DFT results

r²SCAN+D3(BJ) gives AuLi2S2 (I4/mmm) a heat of formation of -0.9 eV per atom.